DFT results

crystal & system & method & mixing enthalpy ΔH$_{mix}$ with respect to W$_{2}$SnS$_{4}$Se$_{2}$ and W$_{2}$SnTe$_{4}$Se$_{2}$ in the same 2D structure [meV atom⁻¹] \\
\hline
S$_{2}$Se$_{2}$SnTe$_{2}$W$_{2}$ & ultrathin sheet & MACE-MPA-0 (machine-learned potential) & -10.45 \\